First-principles data

A Ga atom (bonded to 5 O; to 4 O without the defect; 3.30 Å from the defect) at an O vacancy (charge 0; the missing O was bonded to 2 In, 1 Ga and 1 Zn; nearest metals Zn at 1.8 Å, In at 1.9 Å, In at 2.7 Å, Ga at 3.3 Å and Ga at 3.5 Å) in amorphous InGaZnO4 (cooled at 270 K/ps) was studied in HSE06 on r2SCAN geometries (remark: such values missed their lab check; a learned potential made the glass; includes a lasting rearrangement of the glass), where its NQCC C_Q for Ga-71 equals -5.5 MHz.